DFT results

According to PBEsol, a (110)-oriented Fe₂CoMn surface [P4/mmm] (film thickness 7.8 Å) has a workfunction of 4.9 eV.

At the PBE level, a (010)-oriented HfIn surface [Pnma] (film thickness 6.1 Å) shows a workfunction of 4.3 eV.

At the PBE level, a (110)-oriented slab of LiAg₂Ge (slab thickness of about 9 Å) shows a workfunction of 4.2 eV.

According to r²SCAN, a (100)-oriented NaGa₄ surface [I4/mmm] (film thickness 8.4 Å) has a workfunction of 3.9 eV.

At the LDA level, the (10-10) surface of Ta2NbC3 [P-3m1] (8.1 Å film) shows a workfunction of 4.5 eV.

According to r²SCAN, a 2D sheet of ordered Ta₀.₅Nb₀.₅S₂ has a workfunction of 6.1 eV.

According to vdW-DF-cx, a (010)-oriented TiPdSi₂ surface [P2₁/m] (film thickness 3.5 Å) has a workfunction of 4.4 eV.

At the PBE level, a (100)-oriented gamma-TiCu surface (film thickness 6.2 Å) shows a workfunction of 3.6 eV.